compound  system  method  remark  reaction energy (each species adsorbed separately) [eV]
reaction RuF* → Ru* + F* on Ru(0001) precovered with 9.8 NH per nm²  periodic surface cell of 1.02 square nanometres  optB88-vdW//rev-vdW-DF2  this method puts whole depositions too far uphill; the layer rearranges into a higher form than its reference, and a lower one may exist  0.75
reaction Mo(N(CH3)2)* → Mo(CH3NCH2)* + H* on Mo(321)  -  optB88-vdW//rev-vdW-DF2  this method puts whole depositions too far uphill  -0.68